[hybrid DFT (HSE06)] hexagonal lanthana (space group P-3m1, no. 164), complex formed by substitutional N on the O site and substitutional N on the O site, charge +1, spin 1/2, on the O site with 6 La at a mean 2.73 Å and the O site with 4 La at a mean 2.39 Å, about Cs symmetry, nucleus: La with 6 O at 2.35 to 2.78 Å and 1 N at 2.65 Å, 2.65 Å from the atom with the most spin (remark: this charge is never the stable one; the isotropic part lacks core polarization): principal ¹³⁹La hyperfine value (smallest in size) = 46.3 MHz, principal ¹³⁹La hyperfine value (middle in size) = 46.5 MHz, principal ¹³⁹La hyperfine value (largest in size) = 86.9 MHz